Computed values

- YbPt₃Ga₂ (P6/mmm, no. 191): r2SCAN Ga 4s electron count per atom (filled states) 1.1, occupied Ga 4s band centre relative to EF -7.65 eV, Ga 4p electron count per atom (filled states) 2.2, occupied Ga 4p band centre relative to EF -4.21 eV
- Hf2ZrN4 (Cmcm): r2SCAN stiffness coefficient c11 602 GPa, stiffness coefficient c12 104 GPa, stiffness coefficient c13 108 GPa, stiffness coefficient c22 491 GPa, stiffness coefficient c23 169 GPa, stiffness coefficient c33 377 GPa